## α-quartz O2Si (space group P3221), Sn-Al pair (SnSi–AlSi), charge state 0, C1 symmetry
PBEsol at r2SCAN's lattice results
mean distance from Al to 3 O neighbours (for the defect's Al): 1.733 Å